Compound; Case; Method; Remark; Energy change on moving a substitutional solute atom from bulk RuAl to the TiN fracture surface [eV]
Co in place of Al at the RuAl(110) / TiN(111) (Ti-terminated) coincidence interface; solute coverage 1 atom per 1.64 nm², 13:21 coincidence cell, 11.3° rotation, TiN strained 1.7% and -1.2%; r2SCAN; "not checked against measurements; an idealized interface, with no sites tried inside the TiN; the conductor would break within itself first"; 1.99